Compound, Symmetry, System, Theory, Result
monoclinic V2In3, No. 12, -, DFT (PBEsol), theoretical energy band gap 0.0 eV
rhombohedral PbBrI, No. 166, +2% biaxial strain in the (0001) plane, HSE12s, theoretical smallest direct gap 2.992 eV
Al2Si2S5O, Cm, -, DFT (PBEsol), ε(0) 12
orthorhombic magnesium silicon nitride, No. 33, +1.6% biaxial strain in the (001) plane, DFT (PBEsol), lowest optical-branch frequency at the BZ center (negative for an imaginary mode) 214.6 cm-1; average high-frequency dielectric constant 4.458; n∞ (orientational average) 2.111
trigonal PtVTe3S, No. 156, -, r²SCAN+D3(BJ), total magnetic moment per atom 0.3 μB/atom
hexagonal HfMoSe2Te2, No. 187, -, hybrid DFT (HSE06), density of states within about 0.2 eV of the Fermi energy 0.237 states/eV per atom
trigonal Mn2Co, No. 164, -, PBEsol+DMFT, maximum long-time d-shell magnetic moment in the paramagnetic phase 2.770 μ_B; largest instantaneous d-electron local moment 3.150 μ_B
HgHf2Ti, P4/mmm, -, RPA@r²SCAN, formation energy per atom -0.1 eV per atom
MgZn2SSe2, P3m1, -, hybrid DFT (HSE06), theoretical smallest direct gap 1.500 eV
tetragonal CdLaZnIn2, No. 107, -, hybrid DFT (HSE06), mean atomic volume 24 A^3/atom
triclinic Hg6S2Te3Se, No. 1, -, DFT (r2SCAN), ρ 7.700 g cm⁻³; mean nearest-neighbor separation 2.650 Å; unit cell dimension a 7.691 Å; lattice constant b 7.696 Å; c-axis lattice parameter 7.707 Å; Se–neighbour distance averaged over the 4 closest atoms 2.700 Å
rhombohedral PbB2GeO6, No. 148, on the lattice of CaB2GeO6, TM, theoretical energy band gap 3.7 eV